First-principles data

compound  system  theory  remark  log10 of the pre-exponential factor in s⁻¹ at 25 °C, including the zero-point contribution  log10 of the rate constant in s⁻¹ from the pre-reaction complex at 400 °C  log₁₀ k_eff (effective rate per bond in s⁻¹, equilibrium with 1 bar gas, 400 °C)  log10 of the pre-exponential factor in s⁻¹ at 400 °C, including the zero-point contribution  log10 of the rate constant in s⁻¹ from the pre-reaction complex at 900 °C  log₁₀ k_eff (effective rate per bond in s⁻¹, equilibrium with 1 bar gas, 900 °C)
porous low-k organosilicate glass (SiCOH) with two methyl groups per three Si atoms (simulated as Si27C18O45H54)  reaction Si-CH3 + H2S → Si-SH + CH4 of one molecule with one Si-CH3 bond, at one 1.84 Å bond picked as typical, with the attacked Si bonded to O at 1.62, O at 1.62, O at 1.64 and C at 1.84 Å, and the leaving C to H at 1.09, H at 1.09, H at 1.10 and Si at 1.84 Å at angles of 111°, 111° and 111° to the bond  transition-state theory on r2SCAN+rVV10  not checked against measurements; the glass is a bond-switching model; no tunnelling or back reaction  11.9  -7.7  -11.8  11.4  0.3  -4.5
amorphous SiOCN network in which 11% of the atoms are hydrogen (simulation cell Si40O40N18C10H14)  reaction Si-O + H2S → Si-SH + H-O of one molecule with one Si-O bond, at one 1.63 Å bond picked for a low transition state, with the attacked Si bonded to 4 O, and the leaving O to 2 Si at an angle of 144° to the bond  transition-state theory on r2SCAN+rVV10  not checked against measurements; the glass is a bond-switching model; no tunnelling or back reaction  12.4  0.3  -2.0  11.7  5.0  1.1